## Cs2CaCl2I2 (I4/mmm), (100) face, 5.4 Å film
GAM results
remark: doubtful: it includes the strain energy of another functional's geometry
surface energy σ: 0.18 J/m^2

## beta-Nb2C, Sc atom occupying a Nb lattice site (Sc_Nb), 1 in 18
DFT-r2SCAN results
substitution energy E_sub: 0.50 eV

## Ni9Al2Si (P4/mmm)
DFT-PBEsol results
volume per atom: 10.7 A^3/atom

## IrGeP (Pmn21)
DFT-r2SCAN results
calculated direct gap E_g,dir: 0.687 eV

## Zr2Cu2GeSiSb2 (P-4m2), neutral Cu-on-Zr antisite, 32-atom cell
TASK results
D(E) averaged from about 0.4 eV below to about 0.4 eV above E_F: 0.272 states/eV per atom

## ZrSnO4 (C2/c), (010) surface, 10.6 Å film
DFT-r2SCAN results
calculated direct gap E_g,dir: 3.796 eV

## TaPd6Cu5 (Cmmm)
r2SCAN+SOC results
remark: doubtful: it includes the strain energy of another functional's geometry
ΔE_f: -0.24 eV atom⁻¹

## VTaC2 (C2/m), (100) face, 6.5 Å film
DFT-PBEsol results
surface energy σ: 1.68 J/m^2

## ordered Sn0.2Si0.8C (R3m), P atom occupying a Si lattice site (P_Si) (site 1 of 4), 25% P
SCAN results
calculated ε(lowest unoccupied) − ε(highest occupied): 0.000 eV

## WHf2S6 (P-31m)
PET-OMat-S (machine-learned potential) results
ΔE_f: -1.00 eV atom⁻¹

## Mn2CoO6 (P-31m)
rVV10 results
remark: doubtful
Hill shear modulus: 43.13 GPa
E_VRH: 110.3 GPa
elastic stiffness constant C11: 324.6 GPa
elastic stiffness constant C12: 82.99 GPa
elastic stiffness constant C13: 21.32 GPa
elastic stiffness constant C33: 67.63 GPa

## ordered In0.75Ga0.25As0.5Sb0.5 (C2/m)
DFT-PBEsol results
D(E) averaged from about 0.2 eV below to about 0.2 eV above E_F: 0.472 states/eV per atom

## CaRuNiGa2 (I-4m2)
PBEsol+DMFT results
largest long-lived d-shell local moment in the paramagnetic state: 0.051 μB
largest equal-time local magnetic moment of any d shell: 1.442 μB
quasiparticle mass renormalization: 1.138

## Ru6CoCuAl8 (P4/mmm)
DFT-PBEsol results
remark: doubtful
D(E) averaged from about 0.4 eV below to about 0.4 eV above E_F: 0.604 states/eV per atom

## Si2C (I-4m2), Bi substituting for Si (next to 4 C), 1 in 20
DFT-r2SCAN results
substitution energy E_sub: 4.20 eV

## Ti3Si5C8 (P3m1), P atom occupying a Si lattice site (P_Si) (site 1 of 5), 20% P
BLYP results
remark: doubtful
total spin magnetic moment of the cell: 0.000 μB
largest single-site spin moment (m_max): 0.000 μB

## chalcopyrite CdSnAs2
DFT-PBEsol results
calculated ε(lowest unoccupied) − ε(highest occupied): 0.018 eV

## Mg8Au3Sn2 (Cmmm), (010) face, 20.5 Å film
mBEEF results
work function Φ: 4.58 eV

## MnFe3N4 (I-42m), Cu atom occupying a Mn lattice site (Cu_Mn), 1 in 4
DFT-r2SCAN results
substitution energy E_sub: 1.30 eV

## Cr4Fe (C2/m)
DFT-r2SCAN results
D(E) averaged from about 0.2 eV below to about 0.2 eV above E_F: 0.647 states/eV per atom
electron spin polarization in an energy window around E_F: 22.67 %
largest single-site spin moment (m_max): 2.527 μB

## ordered W0.5Mo0.5 (Fd-3m), (111) face, 7.3 Å film
DFT (LDA) results
work function Φ: 4.03 eV

## RhAuCuZn (F-43m), (110) face, 8.5 Å film
HSE12s results
calculated band gap: 0.00 eV

## CdFeGe2O6 (C2/c)
DFT-HSE06 results
largest single-site spin moment (m_max): 3.692 μB

## Nb3VO10 (P1)
DFT-r2SCAN results
ΔE_f: -2.81 eV atom⁻¹

## Ba2Cu4SnSb3 (P-4m2), neutral Sb vacancy (5-fold site), 30-atom cell
DFT-r2SCAN results
average nearest-neighbor outward relaxation at the defect site: -0.339 Å
maximum host-atom displacement Δr_max: 1.040 Å

## KNa2VO4 (I-42m), Cs atom occupying a Na lattice site (Cs_Na), 1 in 8
DFT-PBEsol results
substitution energy E_sub: 0.58 eV

## CsRbAuP (P2_1/m), neutral vacancy on the Rb sublattice (V_Rb), 32-atom cell
DFT-r2SCAN results
average nearest-neighbor outward relaxation at the defect site: -0.045 Å
maximum host-atom displacement Δr_max: 0.673 Å

## RbIO2F2 (Pca2_1), (100) face, 4.2 Å film
DFT-HSE06 results
ionization energy: 7.78 eV

## SrPt2GaAl (I-4m2), (100) surface, 10.5 Å film
DFT-HSE06 results
remark: doubtful: it includes the strain energy of another functional's geometry
surface energy σ: 1.09 J/m^2

## AmI2 (P2_1/c), (001) face, 7.6 Å film
DFT-PBEsol results
largest single-site spin moment (m_max): 6.601 μB

## Mn3IrSi (P2_13), (110) face, 8.8 Å film
DFT-r2SCAN results
remark: doubtful
surface energy σ: 2.01 J/m^2

## Ba2YS3 (P-3m1)
DFT (LDA) results
D(E) averaged from about 0.2 eV below to about 0.2 eV above E_F: 0.293 states/eV per atom